Calculated properties

Q: What does r2SCAN give for SmScO<sub>3</sub> (samarium scandium oxide) (space group Pnma, No. 62)?
A: The compression modulus is 177 GPa.

Task: estimate the HSE06 result for BiIn$_{3}$S$_{6}$ (space group P2$_{1}$/m).
Answer: computed E$_{g}$^dir 2.38 eV and computed band gap with SOC 1.97 eV

Q: What does r2SCAN+rVV10 give for N$_{17}$Sc$_{18}$Sn$_{4}$ (space group P-3m1)?
A: The volume is 13.1 Å³/atom.

Q: What does r2SCAN+rVV10 give for CaSc2Te4 (space group P2/m)?
A: The volume is 31.1 Å³/atom.

When InPS4 (I-4) is measured, the density is 3.177 g/cm³ (tetragonal, calculated from X-ray cell).
Task: estimate the r2SCAN+rVV10 result for InPS4 (space group I-4).
Answer: mass density 3.15 g/cm3, energy above the convex hull of competing phases 1 meV/atom and energy of cohesion 3.56 eV per atom

Q: What does r2SCAN give for As$_{4}$Na$_{6}$O$_{16}$Zn$_{3}$ (space group I-43d)?
A: The ΔE$_{f}$ is -1.74 eV per atom.

Q: What does the study of doping limits (r2SCAN+rVV10, against HSE06's band edges) give for SrY2Se4 (space group Pnma)?
A: The n-type doping limit (E$_{CBM}$ − E$_{F}$) is -0.52 eV, the p-type doping limit relative to the valence band maximum is -0.10 eV and the lower of the two doping limits, each measured into the gap from its band edge is -0.52 eV.

Q: What does HSE06 give for BaBeCd$_{2}$O$_{4}$ (space group I-42m)?
A: The computed E$_{g}$^dir is 2.60 eV, the computed band gap with SOC is 2.52 eV, the mass density is 6.58 g/cm3 and the energy above the convex hull of competing phases is 117 meV/atom.

Task: estimate the r2SCAN+rVV10 result for CdMgSe$_{4}$Zn$_{2}$ (space group I-42m).
Answer: shear modulus μ 21 GPa and Young's modulus 56 GPa

Q: What does r2SCAN give for LiNiSn(011) surface (space group Pmmn) (NSP calculation)?
A: The work function Φ is 2.93 eV.

Task: estimate the r2SCAN+rVV10 result for Ac$_{2}$LiNaO$_{2}$Te$_{2}$ (space group P4/nmm).
Answer: shear modulus μ 30 GPa and Young's modulus 75 GPa

Q: What does r2SCAN give for CaMgNa$_{4}$Pd$_{4}$ (space group Cmmm)?
A: The compression modulus is 23 GPa.

Task: estimate the r2SCAN result for Ac$_{4}$Ge$_{6}$Mg$_{7}$ (space group C2/m).
Answer: max. atomic moment 0.10 μB, saturation magnetisation μ_0M_s 0.03 T and unsigned degree of spin polarisation at E$_{F}$ 29 %

Q: What does r2SCAN give for Ba$_{4}$F$_{23}$Nb$_{3}$ (space group Cc)?
A: The volume is 14.9 Å³/atom.

Q: What does HSE06+D3 give for ZnSnS2 (space group Pnma)?
A: The magnetic moment per atom is 0.00 μB per atom.

Task: estimate the r2SCAN+rVV10 result for O$_{4}$Tl$_{2}$W(001) surface (space group P-1) (alternative termination) (remark: perhaps lowered by a distortion).
Answer: surface energy γ 0.33 J/m^2

Task: estimate the HSE06 result for Li7BiTe2 (space group I4/mmm).
Answer: computed E$_{g}$^dir 2.20 eV and computed band gap with SOC 1.25 eV

Task: estimate the r2SCAN+rVV10 result for B$_{9}$La (space group P-3m1).
Answer: shear modulus μ 111 GPa and Young's modulus 272 GPa

Task: estimate the derived from HSE06, and from the study of a defect (r2SCAN, against HSE06's band edges, with one trapped carrier's self-interaction removed) result for Ge on As's site in CsAsSe2 (space group C2/c).
Answer: distance from the dopant's acceptor transition level to the nearer of the VBM and CBM 1.16 eV

Task: estimate the r2SCAN result for AuInNb$_{4}$Ta$_{2}$ (space group Pmma).
Answer: mass density 11.78 g/cm3, energy above the convex hull of competing phases 86 meV/atom, energy of cohesion 5.96 eV per atom and electronic DOS g(E$_{F}$) 0.72 per eV per atom

Task: estimate the r2SCAN result for Hf$_{4}$N$_{5}$Ti (space group R-3m).
Answer: volume 11.2 Å³/atom

Q: What does HSE06 give for Mg$_{8}$Mo$_{16}$O$_{55}$Po (space group P1)?
A: The mass density is 3.57 g/cm3.

Task: estimate the r2SCAN result for GaNi$_{2}$Si (space group P-6m2).
Answer: compression modulus 167 GPa

Task: estimate the HSE06 result for BLiO$_{4}$Si (space group I-4).
Answer: computed E$_{g}$^dir 9.10 eV